Calculated properties

| Crystal | System | Method | Remark | log10 of net reaction events per site per second at 150 °C, disregarding competing reactions | log10 of net reaction events per site per second at 250 °C, disregarding competing reactions | log10 of net reaction events per site per second at 350 °C, disregarding competing reactions |
|---|---|---|---|---|---|---|
| amorphous SiO2 with 4.1 OH per nm² | reaction CoCp(CO)2 → Co(C5H5)(CO)* + CO (CoCp(CO)2 = dicarbonyl(cyclopentadienyl)cobalt) at a full inhibitor layer of acetic acid (bound by AcOH + OH* → C2H3O2* + H2O; 3.4 per nm²), 1.45 nm² cell, gas at 10 Pa | transition-state theory on optB88-vdW//r2SCAN+rVV10 | not checked against measurements; from a constrained structure, not a true saddle; one patch of a glass that a learned potential made; the slab has a lower form; with estimated vibrations | -19.0 | -15.3 | -12.8 |
| clean Cu(111) | reaction Ru(EtCp)2 → Ru(EtCp)* + EtCp* (Ru(EtCp)2 = bis(ethylcyclopentadienyl)ruthenium) at a full inhibitor layer of 1,2,4-triazole (bound by triazole → C2H2N3* + ½ H2; 5.4 per nm²), less one molecule per cell,, supercell area 1.48 nm², p_gas = 10 Pa | transition-state theory on rev-vdW-DF2//r2SCAN+rVV10 | not checked against measurements; a lower path may exist; a product has no bond to the surface, and might desorb; from a constrained structure, not a true saddle; the inhibitors move aside, over an unknown barrier; the product can fall back, so it assumes a further step that takes 1 s; with estimated vibrations | -30.1 | -26.8 | -24.5 |